rev-vdW-DF2 gives the elementary step cyclo[CH(O)CHCHCHCHCH]* + O* -> cyclo[CCH(O)CHCHCHCH]* + OH* on the Ru(10-11) surface a C-H separation at the saddle point for the dissociating bond of 1.54 Å, a transition-state H–O distance for the bond being formed of 1.14 Å, a ν‡ (magnitude of the imaginary frequency, fixed slab) of 991 1/cm, a total net Bader charge of the adsorbed species in the TS geometry of -1.60 e and a ZPE correction to the forward barrier of -0.17 eV. r2SCAN with semicore states predicts that a Zn atom (bonded to 4 O at 1.90 to 2.04 Å) (the lower in coupling of 2 such) in amorphous multicomponent oxide with In, Ga and Zn cations in a mole ratio of 5:1:6 (quenched, defect-free, sample ID 4) (remark: such values missed their lab check; a learned potential made the glass) has a ⁶⁷Zn NQCC (C_Q) of -21.4 MHz. RPBE predicts that the (101) twin boundary in TiSi2 with the C54 structure (lattice parameters labelled so that a < b < c) (remark: not checked against measurements) has a grain-boundary energy, γGB of 0.289 J/m2. r2SCAN on r2SCAN+rVV10 geometries gives intact adsorbed SiHMe3 on clean (110) surface of NiAl (adsorbed at a surface density of 1.08 × 10¹⁴ per cm²) a work function (WF) of the surface with the adsorbed species of 3.88 eV. r2SCAN+rVV10 predicts that Al0.67Sc0.33N (wurtzite), O content 12.5% of anion sites, compensating cation vacancies 4.17% of cation sites (0 GPa, Al30Sc16N42O6 quasirandom supercell, single configuration) (remark: this method missed its lab check) has an electromechanical coupling coefficient k_t² of 22.0 %. rev-vdW-DF2 gives CO adsorbed on Rh(111) with an N precoverage of 4.0 nm⁻² (simulation cell of 1.01 nm² in the surface plane) an adsorbate net charge from Bader charge analysis of -0.08 e, a change in work function due to adsorption of 0.08 eV and a highest harmonic vibrational frequency of the adsorbate of 2010 1/cm. DD-PBE0 predicts that one extra H2O molecule (intact or dissociated into two OH groups) in low-density a-InGaZnO4 (5.24 g/cm³) (at a site beside a void where it rests at charge 0 as two hydroxyls, with O bonded to Ga at 1.89 Å, In at 2.20 Å, and O bonded to Zn at 2.11 Å, Zn at 2.12 Å, In at 2.28 Å, Fermi level at the conduction band minimum, against water vapour) (remark: a learned potential made the glass; not checked against measurements, and a related check on crystals missed; without dispersion; one site in one model; includes a lasting rearrangement of the glass) has a formation energy at charge 0 of -1.30 eV. r2SCAN+rVV10 predicts that atomic S on the bare (-111) surface of monoclinic ZrO2 (adsorbate surface density 0.75 × 10¹⁸ m⁻²) has a shortest bond from adsorbate S to surface Zr of 2.63 Å and a shortest bond from adsorbate S to surface O of 1.72 Å. LDA gives Gd-doped wurtzite AlN with Gd on 16.7% of cation sites (0 GPa, Al40Gd8N48 quasirandom supercell, single configuration) a vL along c at constant D of 8.32 km s⁻¹. r2SCAN-D4/SMD//B3LYP-D4 with 12 explicit outer waters predicts that the aqueous equilibrium [NbO(OH)3(H2O)2] + NO3⁻ + H⁺ ⇌ [NbO(NO3)(OH)2(H2O)2] + H2O (ligand, in any protonation state: nitrate) (remark: not checked against measurements, and ωB97M-V/SMD's mean absolute error on binding constants is 1.8 log units) has a logarithmic equilibrium constant log K at 25 °C of 1.1. PBEsol on r2SCAN+rVV10 geometries predicts that a free-standing (10-10) film of 3 cation layers cut from hexagonal (P-3m1) La2O3 (indices in the a, b, c = 3.9, 3.9, 6.1 Å setting, adsorbate-free) (remark: not checked against measurements) has a surface energy σ (mean of both faces) of 1.40 J/m2, an energy relative to the bulk hexagonal (P-3m1) phase of 696.7 meV per cation and an abs. face-to-face vacuum-level offset of 0.01 eV. PBE0-D3(BJ) gives gaseous TaCl2(NMe2)3 a μ of 5.45 D, an energy of the highest occupied molecular orbital of -6.58 eV, a calculated H-L gap of 5.34 eV, a zero-point energy (ZPE) of 654.1 kJ/mol, a standard-state entropy at 298 K of 588 J/(mol K) and a harmonic IR peak position of the most intense band of 989 1/cm. CCSD(T)//ωB97X-D3(BJ) gives the gas-phase bond fission of ZrF(NH2) yielding Zr(NH2) + F (remark: not checked against measurements; a ground state's spin is unsure) a BDE(0 K) of 6.54 eV. CCSD(T)//PBE0-D3(BJ) predicts that the gas-phase reaction HfCl3Br → HfCl2Br + Cl (remark: not checked against measurements) has a BDE at 298 K of 500.9 kJ/mol. PBEsol gives dihafnium silicide (space group I4/mcm) (structure optimized with r2SCAN) an average Fermi velocity of 4.95 ×10⁵ m/s. r2SCAN-D4//ωB97X-D3(BJ) predicts that the ion-pair process e⁻ + Ni(C2H4)(CO) → [Ni(C2H4)]⁻ + [CO]⁺ + e⁻ (gas phase) (remark: not checked against measurements; the double hybrid and the other functionals disagree) has a 0 K thermochemical limit for the reaction of 15.89 eV. HSE06 on r2SCAN geometries predicts that an O atom (bonded to 1 In, 1 Ga and 1 Zn; 3.46 Å from the defect) at interstitial H (charge -1; as H on metal; nearest metals Zn at 1.6 Å, Zn at 1.7 Å, In at 2.9 Å, In at 3.1 Å and Zn at 3.3 Å) in amorphous multicomponent oxide with In, Ga and Zn cations in a mole ratio of 2:1:3 (remark: such values missed their lab check; a learned potential made the glass; usually not the lowest form at this charge) has a ¹⁷O NMR quadrupolar coupling parameter C_Q of 4.37 MHz. PBE0-D3(BJ)//ωB97X-D3(BJ) predicts that the gas-phase dissociation SiMeF2 → SiMeF + F (remark: not checked against measurements) has a BDE(0 K) of 5.21 eV. rev-vdW-DF2 gives one N atom filling a single Al vacancy 4.2 Å beneath the Al/Ru-terminated (110) facet of RuAl (N shifts off the site during geometry optimization) (remark: this method missed its lab check on pure metals) a substitution energy of N for Al (N referenced to gas-phase NH3 minus 3/2 H2, Al to solid Al) of 4.42 eV. PBE0-D3(BJ)//ωB97X-D3(BJ) gives O⁻ formation from gaseous RuO(OH)2 by electron-induced ion-pair dissociation, leaving Ru(OH)2⁺ (remark: not checked against measurements; a ground state's spin is unsure) a 0 K thermochemical limit for the reaction of 11.82 eV. r²SCAN gives C at the Σ7 (321)[-111] symmetric tilt grain boundary in bcc W (interstitial, 5.32 solute atoms per nm²) (remark: the solute changed the boundary's structure) a d_min(C-W) of 2.17 Å, a Bader charge on the carbon solute of -1.49 e and a grain boundary expansion relative to the clean boundary, measured along the boundary normal of 0.08 Å. harmonic transition-state theory on RPBE//rev-vdW-DF2 predicts that the surface reaction CH3O_ads → HCHO_ads + H_ads on tetragonal MoSi2(110) terminated by both Mo and Si atoms has a lg(k_fwd/s⁻¹) at 200 °C of 0.3, a lg(k_fwd/s⁻¹) at 300 °C of 2.2, a lg(k_fwd/s⁻¹) at 400 °C of 3.6 and a lg(k_rev/s⁻¹) at 300 °C, site-normalised, unit coverages of 5.3. r²SCAN gives interstitial H next to interstitial H in zinc-blende SiGe (space group F-43m) (an ordered alloy, charge 0) a ⟨q_Bader⟩ over 2 Si atoms at 2.4 Å from the defect centre of 0.36 e, a ⟨q_Bader⟩ over 2 Si atoms at 2.5 Å from the defect centre of 0.33 e, a ⟨q_Bader⟩ over 6 Ge atoms at 2.8 Å from the defect centre of -0.32 e, a ⟨q_Bader⟩ over 4 Si atoms at 4.6 Å from the defect centre of 0.35 e and a ⟨q_Bader⟩ over 2 Ge atoms at 4.8 Å from the defect centre of -0.37 e. r²SCAN predicts that an O atom (bonded to 1 In and 2 Zn; to 2 In and 2 Zn without the defect; 3.30 Å from the defect) at an O vacancy holding one H (charge +1; as H on metal; the missing O was bonded to 1 In, 1 Ga and 1 Zn; nearest metals In at 1.8 Å, Zn at 2.5 Å, Ga at 2.6 Å, In at 3.2 Å and Zn at 3.4 Å) in amorphous multicomponent oxide with In, Ga and Zn cations in a mole ratio of 1:1:4 (remark: such values missed their lab check; a learned potential made the glass) has a ¹⁷O NMR quadrupolar coupling parameter C_Q of 4.56 MHz and an electric-field-gradient (EFG) asymmetry η of 0.26. HSE06 on r2SCAN geometries predicts that an extra K atom in amorphous WO3 (charge +1, Fermi level at mid-gap, mean over cells' lowest sites) (remark: not checked against measurements; a learned potential made the glass) has an insertion energy relative to an isolated K atom of -6.04 eV. r2SCAN+rVV10 gives the reaction SiH4(g) → SiH3* + H* (dissociative adsorption; SiH3 goes to the Si rest atom and H to the Si adatom) at an adatom and the nearest rest atom (bare Si and bare Si) on unpassivated Si(111)-2×2 surface with silicon adatoms (1.54 nm² slab cell) (remark: not checked against measurements) an adsorption energy of the reactant before it reacts (negative values mean binding) of -0.25 eV and an overall reaction energy, from the separated reactants to the product of -1.91 eV. HSE06 on r2SCAN geometries predicts that an O atom (bonded to 2 In and 2 Zn at 1.97 to 2.17 Å) in amorphous multicomponent oxide with In, Ga and Zn cations in a mole ratio of 2:1:1 (quenched, defect-free, sample ID 7) (remark: such values missed their lab check; a learned potential made the glass) has a ¹⁷O NMR quadrupolar coupling parameter C_Q of -2.11 MHz. r2SCAN+rVV10 predicts that a free-standing (100) film of 6 cation layers cut from β (C2/m) Ga2O3 (indexed on a 12.2 × 3.0 × 5.8 Å cell, 2×1 cell, with 2 NH3 taken up on each face per 35 Å² cell) (remark: not checked against measurements) has an avg. cation Bader charge, cation layer no. 1 from surface, avg. of both faces of 1.92 e, an avg. cation Bader charge, cation layer no. 2 from surface, avg. of both faces of 1.96 e and an avg. cation Bader charge, cation layer no. 3 from surface, avg. of both faces of 1.96 e. PBE0-D3(BJ) on r2SCAN+rVV10 geometries predicts that the reaction Si-O + NH3 → Si-NH2 + H-O of one molecule with one Si-O bond in amorphous-phase Si4O5N2 (one representative site, d(Si–O) = 1.61 Å, ∠Si–O–Si = 131°, attacked Si bound to 3 O + 1 N, leaving O to 2 Si) (remark: a learned potential made the glass; the attacked bond doesn't fully break) has a calculated transition-state band gap at Γ of 6.04 eV and a calculated product-state energy gap of the cell at the Gamma point of 5.97 eV. RPBE//rev-vdW-DF2 gives the reaction Ni(EtCp)* → Ni* + (EtCp)* on Ni/Si-terminated NiSi(111) (remark: the saddle has no imaginary mode on a rigid slab; DFT didn't follow the whole path) an Ea from the adsorbed reactant of 1.17 eV. rev-vdW-DF2 gives a 6-atom copper nucleus on the surface of monolayer MoSe2 (before reaction with the surface) (remark: the same calculation in r2SCAN+rVV10 missed its lab check) an energy of the heaped or upright form less the flat-lying form of -0.15 eV. RPBE//rev-vdW-DF2 gives SiH3CH3 adsorbed on Si-terminated IrSi(011) (axes b < a < c) precovered with 3.2 (Cp) per nm² (simulation cell of 1.57 nm² in the surface plane) (remark: the same calculation in rev-vdW-DF2 missed its lab check on clean surfaces) an adsorption energy (negative values indicate binding) of 0.18 eV.